DFT results

With GGA-PBEsol, we obtain for YCuNiP$_2$ (space group I-4m2) (remark: without LO-TO splitting) a top optical phonon of 349 cm-1. With BEEF-vdW, we obtain for Y$_2$AuIn (space group P4/mmm) an energy of formation of -0.66 eV/atom. With r²SCAN, we obtain for HfIn3N4 (space group Pm-3m) a lowest optical phonon at the zone centre (negative if imaginary) of 105.1 cm⁻¹. Calculations on PdAuNiSn (space group P3m1) with MACE-MPA-0 (machine-learned potential) yield a bulk modulus of 90 GPa. With GGA-PBEsol, we obtain for SrCuH3 (space group Cmc21) a transverse speed of sound in a polycrystal of 2.319 km/s and an elastic Debye temperature of 337.3 K. Calculations on L12 Mn$_3$Ge (space group Pm-3m) with GGA-PBEsol yield a net moment of 1.25 μB/atom. When Mn3Ge (D0_22, I4/mmm) is measured, the saturation moment per atom is 0.23 μB (298 K, composition Mn3.4Ge). With HSE, we obtain for Ta$_8$ZrNb (space group P-1) an energy of formation of 0.06 eV/atom. With r²SCAN, we obtain for NiMn (space group R-3m) a lowest optical phonon at the zone centre (negative if imaginary) of 86.40 cm⁻¹.